HISS predicts that a sheet of InGa₅Te₃Se₃ (remark: doubtful) has an ionization energy of 5.98 eV. HSE predicts that Pd substituting for Ni in NiSeS (P213) (1 in 8) has a density of states within about 0.4 eV of the Fermi level of 0.520 states/eV per atom. HSE12s gives a Ge-for-C substitution in Zr₃AlC₂ MAX phase (1 in every 12 substituted) a density of states within about 0.4 eV of the Fermi level of 0.249 states/eV per atom. HISS gives a (010)-oriented SrAuSbSe₃ surface (P2₁/m, No. 11) (slab thickness = 6.0 Å) a calculated band gap of 1.57 eV. r²SCAN gives YSc₂Rh₃ (P4/mmm, No. 123) a density of states within about 0.4 eV of the Fermi level of 0.416 states/eV per atom. HSE predicts that a Zn-for-Si substitution in tetragonal SiS₂ (1 in every 8 substituted) has a substitution energy of 3.36 eV. MACE-MPA-0 (machine-learned potential) gives Sc₆Zn₅Si (Cmmm, No. 65) a formation energy of -0.44 eV/atom. PBEsol+SOC gives a Nb-for-Y substitution in orthorhombic perovskite YScO₃ (25% Nb-doped) a net spin moment of the cell of 1.993 μB, a largest spin moment on one atom of 1.301 μB and a largest orbital moment on one atom, in size of 0.051 μB. PET-MAD-S 1.6 (machine-learned potential) gives Cs₂MgPbP₂ (P4̄m2, No. 115) a volume of 32.4 Å³/atom. GGA-PBEsol predicts that a (110)-oriented TiNiCuAl surface (F4̄3m, No. 216) (slab thickness = 6.2 Å) has a density of states within about 0.2 eV of the Fermi level of 0.848 states/eV per atom. r2SCAN+D3(BJ) predicts that a Cl-for-O substitution in H₃OBr (R3m, No. 160) (1 in every 9 substituted) has a lattice constant a of 5.123 Å, a mean distance from the doped site to its 3 nearest neighbours of 1.752 Å and a change in volume per atom of 9.082 %. GGA-PBEsol gives a vanadium-for-Mo substitution in Ta₃W₃Mo (R3m, No. 160) (1 in every 4 substituted) a density of states within about 0.4 eV of the Fermi level of 0.632 states/eV per atom. GGA-PBEsol gives Pb2Si7Ge (Cm) a density of states within about 0.4 eV of the Fermi level of 0.121 states/eV per atom and an energy of mixing from PbSi4 and PbGe4 in the Imm2 structure of -5.600 meV/atom. GAM predicts that the (10-10) surface of ScPt3Al2 (P63/mmc) (3.7 Å film) has a work function of 4.25 eV. r²SCAN predicts that TiCo₃Al₂ (P4/mmm, No. 123) has a net magnetic moment of 0.21 μB/atom. PBEsol+D3 gives a Si-for-P substitution in PNO (P3₂, No. 145) (1 in every 18 substituted) a calculated widest gap near the Fermi level of 4.842 eV and a calculated gap between filled and empty levels of 0.230 eV. HSE predicts that a Ta-for-Pt substitution in PtCoO₂ delafossite (1 in every 7 substituted) (remark: doubtful: the average over energy may be far from the value at the Fermi level itself, and can even change the other way) has a density of states within about 0.4 eV of the Fermi level of 0.118 states/eV per atom. r2SCAN+D3(BJ) predicts that Cs₂CuAgO₂ (Fmmm, No. 69) has a formation energy of -0.97 eV/atom. HISS gives a (001)-oriented Co₂SnGe surface (P2₁/c, No. 14) (slab thickness = 5.4 Å) a net magnetic moment of 0.87 μB/atom. v2-sregTM gives Rb2NbF2Br4 (C2/m) (remark: doubtful: a missing or small moment may come from starting with too little spin, or none) a density of states within about 0.2 eV of the Fermi level of 0.513 states/eV per atom. rMS-RPBEl gives a neutral C interstitial in Si5C3 (P3m1) (32-atom cell) a density of states within about 0.4 eV of the Fermi level of 0.134 states/eV per atom. HSE gives a (010)-oriented La₂Mn₂CGe₂ surface (C2/m, No. 12) (slab thickness = 4.1 Å) (remark: doubtful) a work function of 2.99 eV. HSE gives a neutral vacancy on the Au sublattice in AuCu₄Sn (F4̄3m, No. 216) (supercell size: 24 atoms) a density of states within about 0.4 eV of the Fermi level of 0.314 states/eV per atom. PET-OMat-S (machine-learned potential) gives a Ge-for-Ga substitution in Ga₂SiS (I4̄2d, No. 122) (1 in every 20 substituted) a substitution energy of 0.88 eV. GGA-PBEsol predicts that TbHg (Pm3̄m, No. 221) has a calculated band gap of 0.00 eV. r²SCAN gives the (100) surface of CaPtGe (Imm2) (6.5 Å film) a surface energy of 1.16 J/m2. GGA-PBEsol predicts that an Al-for-Sn substitution in TiRuIrSn (I4̄m2, No. 119) (1 in every 8 substituted) has a density of states within about 0.4 eV of the Fermi level of 0.379 states/eV per atom. r²SCAN gives a neutral vacancy on the Ga sublattice in In₂Ga₂PAs₃ (C2, No. 5) (32-atom host supercell, chemical potentials taken from the elemental phases) (remark: doubtful) a formation energy of 3.93 eV. TPSS gives Ag₂B₂SSe₃ (P1, No. 1) a median energy of the optical transitions of 4.977 eV. AM05 gives the (11-20) surface of Ti2RhC (R-3m) (4.4 Å film) (remark: doubtful: it includes the strain energy of another functional's geometry) a surface energy of 2.82 J/m2. HSE predicts that the (010) surface of Sc3NO3 (P21/m) (4.7 Å film) has an ionization energy of 5.67 eV. HSE gives a neutral Zn vacancy in SrRuZnP (P4/nmm) (32-atom cell, from the pure elements) (remark: doubtful: it includes the strain energy of another functional's geometry) a formation energy of 0.49 eV.